Task: estimate the hybrid DFT (HSE06) result for WAlO4 (space group C2/m) (remark: doubtful: it includes the strain energy of another functional's geometry).
Answer: energy of formation -2.54 eV/atom

Task: estimate the MACE-MPA-0 (machine-learned potential) result for AsO6PbPt (space group P312).
Answer: energy of formation -1.14 eV/atom

Q: What does hybrid DFT (HSE06) give for Pt5Ge (space group C2/m)?
A: The energy of formation is -0.24 eV/atom.

Q: What does r2SCAN+rVV10 give for Ti4WRu3 (space group P4/mmm)?
A: The energy of formation is -0.62 eV/atom.

Task: estimate the rSCAN result for ZnY2O4 (space group Fd-3m) (remark: doubtful: it includes the strain energy of another functional's geometry).
Answer: energy of formation -3.07 eV/atom

Task: estimate the DFT (r2SCAN) result for TiCu3Al2 (space group P4/mmm).
Answer: energy of formation -0.25 eV/atom

Task: estimate the optB86b-vdW result for As2GeS4 (space group R-3m) (remark: doubtful: it includes the strain energy of another functional's geometry).
Answer: energy of formation -0.27 eV/atom

Task: estimate the DFT (PBEsol) result for the silver magnesium tin chloride Ag2MgSnCl6 (space group R3).
Answer: energy of formation -1.04 eV/atom

Task: estimate the DFT (r2SCAN) result for the barium magnesium bismuth fluoride BaMgBiF (space group P4/nmm).
Answer: energy of formation -2.11 eV/atom

Task: estimate the RPA@r2SCAN result for Heusler Pd2ScSn.
Answer: energy of formation -0.94 eV/atom

Task: estimate the DFT (LDA) result for intermetallic TaIrCo4 (space group F-43m) (remark: doubtful: it includes the strain energy of another functional's geometry).
Answer: energy of formation -0.19 eV/atom

Q: What does PET-OMat-S (machine-learned potential) give for Li3CuCl4 (space group R3m)?
A: The energy of formation is -1.62 eV/atom.

Task: estimate the PET-OMat-S (machine-learned potential) result for WCo3In2 (space group P4/mmm).
Answer: energy of formation 0.14 eV/atom

Q: What does DFT (PBEsol) give for HfPd2P2 (space group P-3m1)?
A: The energy of formation is -0.83 eV/atom.

Task: estimate the hybrid DFT (HSE06) result for Ti2RuAl (space group Immm).
Answer: energy of formation -0.60 eV/atom

Q: What does r2SCAN+rVV10 give for SnZn3Se2Te2 (space group R3m)?
A: The energy of formation is -0.38 eV/atom.

Q: What does MS-PBEl give for intermetallic Y6Pt3Al2Ga (space group C2) (remark: doubtful: it includes the strain energy of another functional's geometry)?
A: The energy of formation is -0.90 eV/atom.

Task: estimate the DFT (r2SCAN) result for AgAsF4 (space group P4/mmm).
Answer: energy of formation -1.62 eV/atom

Q: What does DFT (PBEsol) give for the beryllium copper iodide BeCu2I4 (space group I-42m)?
A: The energy of formation is -0.49 eV/atom.

Task: estimate the DFT (r2SCAN) result for Nb5CN4 (space group P-6m2).
Answer: energy of formation -1.14 eV/atom

Task: estimate the DFT (r2SCAN) result for intermetallic LuNbAl4 (space group F-43m).
Answer: energy of formation -0.46 eV/atom

Q: What does DFT (PBEsol) give for PbCd4SeTe4 (space group I4/mmm)?
A: The energy of formation is -0.31 eV/atom.

Task: estimate the MACE-MPA-0 (machine-learned potential) result for intermetallic CoNi4 (space group Immm).
Answer: energy of formation 0.00 eV/atom

Q: What does PET-OMAD-S (machine-learned potential) give for the rubidium aluminum hydride Rb2AlH5 (space group P4/mmm)?
A: The energy of formation is -0.25 eV/atom.